compound; symmetry; functional; mean atomic volume [Å3/atom]
hexagonal ReOs7; P-6m2; SG4; 14
tetragonal Ti3In; P4/mmm; r²SCAN+SOC; 18